First-principles data

Q: What does r²SCAN give for Y2NiRh2 [Immm]?
A: The perceptual lightness L* is 80, the a* (CIELAB colour) is -2, the b* is 2 and the metric chroma C*ab is 3.

Task: estimate the r²SCAN result for Sr2NiSi2 [C2/m].
Answer: perceptual lightness L* 69, a* (CIELAB colour) 2, b* 4 and metric chroma C*ab 5

Task: estimate the r²SCAN result for BaRuZn2In [P4/mmm].
Answer: perceptual lightness L* 68, a* (CIELAB colour) -1, b* 8 and metric chroma C*ab 8

Q: What does r²SCAN give for Y2ScMg6 [P6/mmm]?
A: The perceptual lightness L* is 84, the a* (CIELAB colour) is -1, the b* is 6 and the metric chroma C*ab is 6.

Q: What does r²SCAN give for CaZnAl [R-3m]?
A: The perceptual lightness L* is 84, the a* (CIELAB colour) is 1, the b* is 7 and the metric chroma C*ab is 7.

Task: estimate the r²SCAN result for Hf4AlSi [I422].
Answer: perceptual lightness L* 73, a* (CIELAB colour) 2, b* -2 and metric chroma C*ab 3

Task: estimate the r2SCAN+rVV10 result for Ba2SrIn2Bi4 [C2/m].
Answer: perceptual lightness L* 71, a* (CIELAB colour) 1, b* -6 and metric chroma C*ab 6

Task: estimate the r²SCAN result for PdPtCuAg [R3m].
Answer: perceptual lightness L* 82, a* (CIELAB colour) 0.00, b* 3 and metric chroma C*ab 3

Q: What does r²SCAN give for Sc3Mg2Zr [P4/mmm]?
A: The perceptual lightness L* is 78, the a* (CIELAB colour) is 4, the b* is 1 and the metric chroma C*ab is 4.

Q: What does r²SCAN give for ScHfRh2 [P4/mmm]?
A: The perceptual lightness L* is 67, the a* (CIELAB colour) is 9, the b* is 8 and the metric chroma C*ab is 12.

Q: What does r²SCAN give for RuIrB2 [P-6m2]?
A: The perceptual lightness L* is 72, the a* (CIELAB colour) is -1, the b* is 6 and the metric chroma C*ab is 6.

Task: estimate the r²SCAN result for V2Co2Pt [P4/mbm].
Answer: perceptual lightness L* 83, a* (CIELAB colour) -1, b* -2 and metric chroma C*ab 2